compound & symmetry & system & functional & remark & result \\
\hline
amorphous multicomponent oxide with In, Ga and Zn cations in a mole ratio of 5:1:6 & - & O atom (bonded to 3 In; 3.60 Å from the defect) at an O vacancy (charge 0; the missing O was bonded to 2 In and 2 Zn; nearest metals In at 1.8 Å, In at 1.9 Å, Zn at 2.0 Å, Zn at 2.6 Å and Ga at 3.7 Å) & HSE06 on r²SCAN geometries & such values missed their lab check; a learned potential made the glass & C_Q (e²qQ/h) of ¹⁷O 4.57 MHz \\
orthorhombic zirconium disilicide & Cmcm & vacancy-mediated Pd diffusion, replacing Zr, paired with a vacancy on the Zr sublattice, axis lengths c < a < b, element-rich limits from the pure elements or spontaneous vacancy formation, ignoring other compounds & r²SCAN & this method missed its lab check; diffusion in real samples may be far faster & E$_a$ for diffusion, equilibrium c$_v$, Zr-rich 6.72 eV; E$_a$ for diffusion, equilibrium c$_v$, Si-rich 5.13 eV \\
the third intermediate in the aqueous cleavage of the Ge-O bond of Ge(OH)F2-OSiH3 (a cluster model of SiGe's oxide) by H2O2 (keeping its O-O bond) & - & 3 further explicit waters, etchant at 1 mol/L, associative path; at this point: adduct & B3LYP-D4/C-PCM & - & Ge-O bond distance (bond to the leaving group) 1.840 Å \\
Cu(C$_2$H$_5$)* → Cu(C$_2$H$_4$)* + H* step on a θ-CuAl$_2$(101) slab with mixed Al/Cu termination & - & - & r²SCAN+rVV10//rev-vdW-DF2 & this method puts whole depositions too far uphill & ΔE of reaction with adsorbates at infinite separation 0.31 eV \\
a-SnO$_2$ & - & one triplet O2 molecule, at one cell's bottleneck, in a ring of 5 Sn and 5 O atoms, centred 1.43 Å from the nearest atom of the undisturbed glass, closest contact O to O 2.15 Å & PBE0-D3(BJ) on r²SCAN+rVV10 geometries & not checked against measurements; a learned potential made the glass; the search can miss sites where the gas takes an electron or reacts & bottleneck energy of the easiest permeation path through the glass, relative to the permeant in vacuum 3.20 eV; migration barrier from the lowest-energy site to the highest saddle point on the most favorable path through the glass 2.23 eV \\
orthorhombic WPt$_2$ & Immm & - & r²SCAN + SOC + Boltzmann transport & the same calculation in r2SCAN missed its lab check & a-axis phonon-limited resistivity at 673 K 23.0 μΩ-cm; ρ$_{ph}$ along the b axis at 673 K 49.5 μΩ-cm; electron-phonon resistivity at 673 K along [001] 113 μΩ-cm; phonon-limited electrical resistivity at 673 K, averaged over directions 41.4 μΩ-cm \\
O-precovered Ru(0001) (0.25 ML, hcp sites, 2×2) & - & surface Ru atom (bonded to 9 Ru, and to Si of the adsorbate; 1.2 Å below the adsorbate-free surface's top heavy atom) beside reacted SiMeCl3 (split into CH3ClSi (on O and Ru) and 2 × Cl (on Ru)), surface coverage 0.99 nm⁻² & r²SCAN on r²SCAN+rVV10 geometries & other products may be lower & net Bader charge of the ruthenium atom in the ground state -0.32 e; q$_{Bader}$(Ru) with the core hole (hole charge included) -0.62 e \\
elementary step Al(C$_2$H$_5$)$_3$* ⟶ Al(C$_2$H$_5$)$_2$* + C$_2$H$_5$* on Al$_3$Ta(110) (Al termination) precovered with 5.0 C$_2$H$_5$/nm² & - & surface cell area 1.4 nm² & harmonic transition-state theory on rev-vdW-DF2 & this method missed its lab check on clean surfaces' barriers; the layer rearranges into a higher form than its reference, and a lower one may exist; no saddle, and the path may rise further; may be too fast, as any rise to the separated fragments isn't counted & log10 of the probability of reaction per impinging gas molecule at 300 °C, provided the layer does not block it -21.4 \\
rutile titania & - & point defect Ir$_{\mathrm{Ti}}$, charge +1, spin 1, about D2h symmetry, nucleus: Ti with 6 O at 1.88 to 2.05 Å, 3.61 Å from the atom with the most spin, mean of 4 alike & DD-PBE0 on HSE06 geometries & - & atomic spin population (Voronoi partitioning) 0.007 electrons \\
monoclinic zirconium oxide & - & Vac$_{\mathrm{O}}$-Y$_{\mathrm{Zr}}$, charge 0, spin 1/2, on the O site with 3 Zr at a mean 2.09 Å, about C1 symmetry, nucleus: Y with 6 O at 2.16 to 2.29 Å, part of the defect, 4.08 Å from the atom with the most spin & HSE06 & hardly checked against measurements for such a metal; the isotropic part lacks core polarization & isotropic hyperfine constant a of yttrium-89 -37.6 MHz; anisotropic ⁸⁹Y hyperfine parameter b (A∥ = a + 2b) -3.94 MHz \\
bare monoclinic HfO2(001) & - & reacted SiH3(NiPr2) (split into C6H16NSi (on Hf and O) and H (on Hf)), coverage 0.95 per nm² & r²SCAN on r²SCAN+rVV10 geometries & the surface is metastable, as it has a lower form; other products may be lower & E$_{vac}$(with adsorbate) − E$_{vac}$(without adsorbate) -0.74 eV \\
theta-Al2O3 & C2/m & Hf on Al's site next to interstitial H, in its lowest form at each charge & HSE06 & the pair may not be bound; not checked against measurements & CTL (+2/0) referenced to the valence band edge, cell volume changed hydrostatically by -1.5% 3.427 eV; CTL (+2/0) referenced to the valence band edge, cell volume changed hydrostatically by +1.5% 3.440 eV; CTL (+2/0) referenced to the valence band edge, -2% in-plane biaxial strain on (001) 3.486 eV; CTL (+2/0) referenced to the valence band edge, +2% in-plane biaxial strain on (001) 3.407 eV; CTL (+2/0) referenced to the valence band edge at -1% strain, uniaxial loading along [100] 3.449 eV; CTL (+2/0) referenced to the valence band edge at +1% strain, uniaxial loading along [100] 3.420 eV \\
bare GaN(10-10) & - & adsorbed product of the step WF6 → WF5* + F*, coverage 1.01 per nm² & r²SCAN on r²SCAN+rVV10 geometries & the product may have lower forms & E$_{vac}$(with adsorbate) − E$_{vac}$(without adsorbate) 1.09 eV \\
4H-silicon carbide & - & point defect Rh$_{\mathrm{Si}}$, 4H polytype, charge 0, spin 1/2, on the hexagonal site of Si, about Cs symmetry, nucleus: C with 4 Si at 1.88 to 1.89 Å, 4.77 Å from the atom with the most spin, mean of 2 alike & r²SCAN on HSE06 geometries & - & atomic spin population (Voronoi partitioning) 0.015 electrons \\
the reaction Rh(acac)3* → Rh(CH3C(O)CHC(CH2)O)(acac)2* + H* on Rh(111) precovered with 11.4 Al per nm² & - & 1.57 nm² cell, acac: acetylacetonate & harmonic transition-state theory on r²SCAN+rVV10//rev-vdW-DF2 & the same calculation in rev-vdW-DF2 missed its lab check on clean surfaces' barriers; the layer has a lower arrangement that the search missed; the surface itself rearranges; the search may have missed a lower arrangement of the layer; the slab's lower magnetic state isn't used; may be too fast, as any rise to the separated fragments isn't counted & log10 of the reaction probability per gas-surface collision at 300 °C 0.0 \\
an extra Ti atom in amorphous HfAl2O5 & - & charge 0, mean over cells' lowest sites & r²SCAN+rVV10 on r²SCAN geometries & not checked against measurements; a learned potential made the glass; an electronic state is unsure; the glass settled further in some cells & E$_{sol}$ vs. bulk Ti 1.05 eV; solution energy relative to a free Ti atom -3.82 eV \\
β-Si$_3$N$_4$(0001) with 6.0 NH$_2$/nm² and 6.0 NH/nm² & - & band of the antisymmetric N-H stretch of weakly hydrogen-bonded NH2 bonded to Si (one mode per cell) at the reacting site before the step N-H* + SiCl4 → N-SiCl3* + HCl, cell area 1.5 nm² & r²SCAN+rVV10 & such values missed their lab check in r2SCAN+rVV10; rough for a hydrogen-bonded group & anharmonic vibrational frequency in the Morse approximation 3442 cm⁻¹ \\
adsorbate-free cubic-phase TaN(100) with structural distortion & - & F atom (bonded to C, and to Ta of the surface) of intact adsorbed CHF3, surface coverage 0.65 nm⁻² & r²SCAN ΔSCF on r²SCAN+rVV10 geometries & its lab check passed, but had no case like this; the thin slab distorts; the surface is metastable, as it has a lower form; the slab is probably too thin, so it may be 0.4 eV off & F 1s BE (vs. E$_F$, one-point calibration to experiment) 689.28 eV \\
gaseous BCl3(SMe2) & - & name: trichloro(dimethyl sulfide)boron & G0W0@ωB97X-D3(BJ)//ωB97X-D3(BJ) & - & IE of occupied level 7, numbered from the top with degenerate levels merged 14.4 eV; IE of occupied level 8, numbered from the top with degenerate levels merged 15.6 eV; IE of occupied level 9, numbered from the top with degenerate levels merged 16.1 eV; IE of occupied level 10, numbered from the top with degenerate levels merged 16.2 eV; IE of occupied level 11, numbered from the top with degenerate levels merged 16.6 eV; IE of occupied level 12, numbered from the top with degenerate levels merged 17.4 eV \\
InGaAs2 & - & recoiling Ga atom, CuAu-ordered zinc blende structure, bonded to 4 As, 144-atom cell at 0 K, kicked about 3° off [001], 55° from pointing at a bonded neighbour, on a line that passes 1.9 Å from the As atom 4.6 Å ahead & r²SCAN molecular dynamics & - & peak kinetic energy of the most energetic secondary recoil for a primary recoil of 6.91 eV 0.6 eV; peak kinetic energy of the most energetic secondary recoil for a primary recoil of 8.29 eV 0.6 eV; peak kinetic energy of the most energetic secondary recoil for a primary recoil of 9.95 eV 0.7 eV; peak kinetic energy of the most energetic secondary recoil for a primary recoil of 11.9 eV 1.2 eV; peak kinetic energy of the most energetic secondary recoil for a primary recoil of 13.1 eV 1.9 eV; peak kinetic energy of the most energetic secondary recoil for a primary recoil of 14.3 eV 2.8 eV \\
monoclinic CuAl & C2/m & Vac$_{\mathrm{Cu}}$-H$_{\mathrm{i}}$, Cu(4i) vacancy, first neighbor Al at 2.38 Å, β = 125° & GGA-PBEsol & not checked against measurements & E$_f$ − E$_f$,min for H sites, Cu-rich limit bounded by zero native defect formation energy 0.31 eV; E$_f$ − E$_f$,min for H sites, Al-rich limit bounded by zero native defect formation energy 0.00 eV; E$_f$ − E$_f$,min for H sites at mid-range chemical potentials 0.08 eV \\
NH$_2$-terminated α-cristobalite SiO$_2$(101) (4.9 NH$_2$/nm²) & - & band of the antisymmetric Hf-Cl stretch of Cl bonded to Hf (mixed with the symmetric Hf-N stretch of NH2 bonded to Hf and Si; one mode per cell) at the reacting site after the step N-H* + HfCl4 → N-HfCl3* + HCl, cell area 1.6 nm² & HSE06-D3(BJ) & such values missed their lab check in r2SCAN+rVV10; one of several forms of this termination; the product may have lower forms; less sure, as it couples to atoms that were held & harmonic vibrational frequency 315 cm⁻¹ \\
Pt on S's site in free-standing monolayer 1T-SnS2 & - & - & HSE06 & one charge is never the lowest in HSE06 (negative U); such values missed their lab check & (2+/+) level relative to the valence band maximum 1.04 eV; (2+/+) level's depth below the conduction band minimum 1.49 eV; position of the +2/+1 defect transition level relative to E$_{vac}$ -6.41 eV; (+/0) level relative to the valence band maximum 0.45 eV; (+/0) level's depth below the conduction band minimum 2.07 eV; position of the +1/0 defect transition level relative to E$_{vac}$ -6.99 eV \\
transition state of the gas-phase reaction Mo(N(CH3)2)4 + cyclo[NHSiH2NHSiH2] → Mo(NHSiH2NHSiH2N(CH3)2)(N(CH3)2)3 & - & singlet path, step 1 of 2; second reactant: a molecular model of a silazane ring of two Si; surface modeled: silicon nitride & ωB97X-D3(BJ) & - & unsigned imaginary frequency ν$_i$ 36 cm⁻¹; overall charge on the first reactant's atoms by Hirshfeld (stockholder) partitioning 0.27 e \\